DFT results

crystal; system; theory; remark; result
a-HfO2 with F coverage of 6.7 nm⁻²; O atom (bonded to O and 2 Hf of the surface) of adsorbed atomic O, areal coverage of 0.84 per square nanometer; r²SCAN ΔSCF on r²SCAN+rVV10 geometries; "its lab check passed, but had no case like this; one small patch, and a learned potential made the glass; the surface is metastable, as it has a lower form; a bond of the surface opens; less sure, as electrons probably drifted into a level that the hole pulls down"; "EB(O 1s) (adsorbate-free surface E_vac = 0, calibrated to one experimental line) 537.73 eV; O 1s core-level shift with respect to the substrate line 2.10 eV; final-state contribution to the O 1s core-level shift relative to the substrate peak 0.33 eV"
α-cristobalite SiO2(101) with 4.9 single silanols per nm²; "surface O atom (bonded to Si, and to Hf of the adsorbate; 0.3 Å below the adsorbate-free surface's top heavy atom) beside the adsorbed product of the step O-Hf(NEtMe)3* + H2S → O-Hf(NEtMe)2(SH)* + HNEtMe (earlier: Hf(NEtMe)4 binds at O-H and loses NEtMe as HNEtMe), coverage 0.61 per nm²"; HSE06 ΔSCF on r²SCAN+rVV10 geometries; "its lab check passed, but had no case like this; the product may have lower forms"; "EB(O 1s) (adsorbate-free surface E_vac = 0, calibrated to one experimental line) 536.35 eV; O 1s core-level shift with respect to the substrate line -1.60 eV"